{"formula": "gas-phase ion-pair formation e⁻ + SiH2(iPr) → SiH(iPr)⁺ + H⁻ + e⁻", "xc": "PBE0-D3(BJ)//ωB97X-D3(BJ)", "remark": "not checked against measurements", "thermochemical threshold at 0 K [eV]": 10.04}
{"formula": "tantalum carbide", "sg": "Fm-3m", "case": "randomly distributed substitutional Al on Ta sites, defect-to-lattice-site ratio 12.0:100, corresponding to 24% of the tantalum positions", "xc": "LDA on PBEsol geometries", "Fermi-level DOS per atom [states/(eV atom)]": 0.25}
{"formula": "Nb(110) with 0.8×10¹⁴ cm⁻² F adsorbed on the terrace", "case": "etch step *NbF4 + *F → NbF5(g) (the Nb is an adatom, and takes F from the terrace), periodic surface cell, 1.23 nm² in area", "xc": "r²SCAN+rVV10", "remark": "not checked against measurements; its electronic state is in doubt; other bonds change too", "energy to desorb the gaseous product from its lowest-energy adsorbed form found [eV]": 2.84}
{"formula": "Ruddlesden-Popper Sr4Ti3O10 with 1 Hf for Ti in 2 formula units", "case": "stress-free, space group C2/m, the ideal Ruddlesden-Popper cell's axes a ≤ b", "xc": "PBEsol on r²SCAN+rVV10 geometries", "remark": "this method missed its lab check", "electronic contribution to the permittivity along a": 5.45, "optical dielectric constant along the b axis": 5.45, "high-frequency relative permittivity parallel to the c axis": 5.28}
{"formula": "wurtzite aluminum nitride", "case": "native N interstitial adjacent to Ge substituting for Al (N_i–Ge_Al), charge state -2", "xc": "DFT (r2SCAN)", "remark": "such values missed their lab check", "N 1s binding energy shift relative to defect-free bulk in the initial-state approximation (single atom 0.9 Å from the defect centre) [eV]": -2.09, "initial-state chemical shift of the N 1s binding energy with respect to the defect-free host, averaged over 2 atoms located 2.1 Å from the center of the defect [eV]": -0.69, "N 1s binding energy shift relative to defect-free bulk in the initial-state approximation (single atom 2.6 Å from the defect centre) [eV]": -3.16, "N 1s binding energy shift relative to defect-free bulk in the initial-state approximation (single atom 2.7 Å from the defect centre) [eV]": 0.40, "average initial-state N 1s core-level shift (CLS, binding-energy scale) from pristine bulk for 2 atoms in the shell 3.1 Å from the defect center, lower in value of the shell's 2 environments [eV]": -1.57, "initial-state ΔEB(N 1s) w.r.t. perfect crystal (one atom at r = 3.1 Å from defect center, higher-valued of 2 site types at this r) [eV]": -1.09}
{"formula": "the (22-45)[1-100] symmetric tilt grain boundary in hcp Ru", "xc": "r²SCAN + Landauer transport", "remark": "this method missed its lab check; may not be converged", "area-normalized resistance [fΩ m²]": 0.602, "mean electron reflectivity [%]": 50.8, "Landauer–Büttiker conductance per unit area [×10¹⁵ S/m²]": 0.8444}
{"formula": "dried amorphous SiO2 surface with strained, exposed Si and a free OH density of 1.4 nm⁻²", "case": "Cl atom (bonded to Si of the surface) of reacted SiCl4 (split into Cl3Si (on O) and Cl (on Si)), adsorbate coverage of 0.69 per nm²", "xc": "PBEsol ΔSCF on r²SCAN+rVV10 geometries", "remark": "not checked against measurements; one small patch, and a learned potential made the glass; the surface is metastable, as it has a lower form; other products may be lower", "Cl 2p3/2 binding energy minus that of Cl bonded to Si in gaseous SiCl4 [eV]": -0.75}
{"formula": "a Si dangling bond (backed by three C) near the interface of SiO2 on the polar faces of 4H-SiC", "case": "0.8 Å into the 4H-SiC from interface 1, the Si face, (0001), of 4H-SiC against SiO2, total charge 0, reaction: Si• + H2O → Si-OH + H", "xc": "RPBE + transition-state theory with a kT/h prefactor", "remark": "one path at one site in one model; the released atom ends up bonded, not free; not checked against measurements", "log₁₀ of the forward reaction rate (s⁻¹) including zero-point energy at 125 °C": -4.4, "log₁₀ of the forward reaction rate (s⁻¹) including zero-point energy at 400 °C": 2.9, "log10 k_−1 (k_−1 in s⁻¹, reverse step, ZPE-corrected) at 125 °C": -17.4, "log10 k_−1 (k_−1 in s⁻¹, reverse step, ZPE-corrected) at 400 °C": -4.8}
{"formula": "gas-phase dissociative ionization e⁻ + InH2(NEt2) → InH2⁺ + NEt2 + 2 e⁻", "xc": "PBE0-D3(BJ)//ωB97X-D3(BJ)", "remark": "not checked against measurements", "thermochemical threshold at 0 K [eV]": 9.22}
{"formula": "clean Cu(111)", "case": "reaction SiH(NMe2)3 → SiH(NMe2)2* + NMe2* (SiH(NMe2)3 = tris(dimethylamino)silane), 0.88 nm² supercell, gas pressure 10 Pa", "xc": "transition-state theory on optB88-vdW//r²SCAN+rVV10", "remark": "r2SCAN+rVV10 missed its lab check on sticking probabilities; with estimated vibrations", "log k (base 10, k in s⁻¹) for the surface reaction from the adsorbed state at 250 °C": 2.7}
{"formula": "germanium-I", "case": "interstitial K (K_i), in the lowest-lying minimum on its diffusion path", "xc": "DFT (r2SCAN)", "remark": "this method missed its lab check", "defect relaxation volume in charge state +1 at EF = E_VBM [Å3]": 32.6, "relaxation volume ΔV_rel of the +1 charge state, Fermi energy at the conduction band edge [Å3]": 40.1}
{"formula": "beta-Ga2O3", "sg": "C2/m", "case": "Sn on Ga's site next to a vacancy of O, charge +1, on the O site with 3 Ga at 1.84 to 1.94 Å and the Ga site with 4 O at 1.84 to 1.87 Å, atom: Sn with 3 O at 2.05 to 2.08 Å, part of the defect", "xc": "r²SCAN ΔSCF", "remark": "such values missed their lab check, which had only other elements", "Sn 3d core-level binding energy shift relative to substitutional Sn on the Ga site in charge state +1 [eV]": -0.67, "Sn 3d BE shift due to initial-state effects, relative to the Sn-on-Ga defect at q = +1 [eV]": -0.29, "core-hole screening contribution to the Sn 3d binding-energy shift with respect to substitutional Sn_Ga with charge +1 [eV]": -0.38}